Fe on Si's site near the interface of pseudomorphic Si0.75Ge0.25 on Si(001), 2.1 Å inside the Si0.75Ge0.25 layer from interface no. 1, 4-fold Si coordination by HSE06 (remark: one site in one model; this method missed its lab check) → one third of the trace of the 57Fe hyperfine tensor A, atom with the most spin, charge state 0 -11.8 MHz
substitutional iron (Fe_Ga) with additional hydrogen near the a-HfO2/a-InGaZnO4 heterointerface, depth in a-InGaZnO4 = 2.9 Å, relative to interface 1 by HSE06 (remark: one site in one model; this method missed its lab check) → one third of the trace of the 57Fe hyperfine tensor A, atom with the most spin, charge state +2 -18.7 MHz